{"compound": "monoclinic HfO2", "space_group": "P21/c", "system": "defect pair of substitutional S on the O site and a N interstitial", "method": "PBE0", "remark": "S_O–N_i(+3) can rearrange into a lower defect; S_O–N_i can rearrange into a lower defect; N_i can rearrange into a lower defect; a level of S_O–N_i may be missing", "binding energy (positive if they attract) (S_O(+2) + N_i(+1) → S_O–N_i(+3)) [eV]": 0.91}
{"compound": "sapphire (Al2O3)", "system": "defect pair of substitutional Y on the Al site and substitutional Y on the Al site", "method": "PBE0", "binding energy (positive if they attract) (Y_Al(+1) + Y_Al(+1) → Y_Al–Y_Al(+2)) [eV]": 0.05, "binding energy (positive if they attract) (Y_Al(0) + Y_Al(+1) → Y_Al–Y_Al(+1)) [eV]": 0.26, "binding energy (positive if they attract) (Y_Al(0) + Y_Al(0) → Y_Al–Y_Al(0)) [eV]": 0.10}
{"compound": "wurtzite GaN", "space_group": "P63mc", "system": "Sc on Ga's site next to interstitial H", "method": "r2SCAN meta-GGA", "binding energy (positive if they attract) (Sc_Ga(0) + H_i(+1) → Sc_Ga–H_i(+1)) [eV]": 0.48, "binding energy (positive if they attract) (Sc_Ga(0) + H_i(-1) → Sc_Ga–H_i(-1)) [eV]": 0.60}
{"compound": "beta-Ga2O3", "system": "defect pair of substitutional S on the O site and a Li interstitial", "method": "HSE06 hybrid DFT", "binding energy (positive if they attract) (S_O(+2) + Li_i(+1) → S_O–Li_i(+3)) [eV]": -0.46, "binding energy (positive if they attract) (S_O(0) + Li_i(+1) → S_O–Li_i(+1)) [eV]": 0.03}
{"compound": "low quartz (SiO2)", "system": "defect pair of substitutional C on the O site and a Cu interstitial", "method": "HSE06 hybrid DFT", "binding energy (positive if they attract) (Fermi level at mid-gap) [eV]": 1.77, "binding energy (positive if they attract) (between neutral defects) [eV]": 4.34}
{"compound": "HfZrO4", "space_group": "Pc", "system": "Al on Hf's site next to Mg on Hf's site, an ordered alloy", "method": "HSE06 hybrid DFT", "remark": "the host may rearrange around Al_Hf–Mg_Hf(0); the host may rearrange around Mg_Hf(0)", "binding energy (positive if they attract) (Al_Hf(0) + Mg_Hf(0) → Al_Hf–Mg_Hf(0)) [eV]": 1.49}
{"compound": "4H-SiC", "space_group": "P63mc", "system": "Be on Si's site next to F on C's site", "method": "HSE06 hybrid DFT", "binding energy (positive if they attract) (Fermi level at the valence band's top) [eV]": 2.97, "binding energy (positive if they attract) (Fermi level at mid-gap) [eV]": 3.53, "binding energy (positive if they attract) (Fermi level at the conduction band's bottom) [eV]": 2.28, "binding energy (positive if they attract) (between neutral defects) [eV]": 5.97}
{"compound": "monoclinic ZrO2", "space_group": "P21/c", "system": "defect pair of substitutional Y on the Zr site and a F interstitial", "method": "PBE0", "remark": "Y_Zr–F_i(0) can rearrange into a lower defect; the host may rearrange around Y_Zr–F_i(0); Y_Zr–F_i can rearrange into a lower defect; F_i(+1) can rearrange into a lower defect; F_i can rearrange into a lower defect", "binding energy (positive if they attract) (Y_Zr(-1) + F_i(+1) → Y_Zr–F_i(0)) [eV]": 2.07}
{"compound": "Si", "system": "defect pair of substitutional Sb and a Cl interstitial", "method": "r2SCAN meta-GGA", "remark": "Sb_Si–Cl_i(+2) is lower with its parts further apart", "binding energy (positive if they attract) (Sb_Si(+1) + Cl_i(+1) → Sb_Si–Cl_i(+2)) [eV]": -0.43}
{"compound": "alpha-quartz GeO2", "space_group": "P3121", "system": "N on O's site next to N on O's site", "method": "HSE06 hybrid DFT", "remark": "the host may rearrange around N_O–N_O(+2)", "binding energy (positive if they attract) (N_O(+1) + N_O(+1) → N_O–N_O(+2)) [eV]": 3.16}
{"compound": "CaF2", "space_group": "Fm-3m", "system": "La on Ca's site next to La on Ca's site", "method": "PBE0", "binding energy (positive if they attract) (La_Ca(+1) + La_Ca(+1) → La_Ca–La_Ca(+2)) [eV]": -0.56, "binding energy (positive if they attract) (La_Ca(0) + La_Ca(+1) → La_Ca–La_Ca(+1)) [eV]": 0.40, "binding energy (positive if they attract) (La_Ca(0) + La_Ca(0) → La_Ca–La_Ca(0)) [eV]": 1.02}
{"compound": "sinoite (Si2N2O)", "system": "defect pair of substitutional B on the Si site and substitutional B on the Si site", "method": "HSE06 hybrid DFT", "remark": "the host may rearrange around B_Si–B_Si(0)", "binding energy (positive if they attract) (between neutral defects) [eV]": 1.26}
{"compound": "ZrSiO4", "space_group": "I41/amd", "system": "Al on Si's site next to N on O's site", "method": "PBE0", "remark": "the host may rearrange around Al_Si–N_O(+2)", "binding energy (positive if they attract) (Al_Si(-1) + N_O(+3) → Al_Si–N_O(+2)) [eV]": 3.18}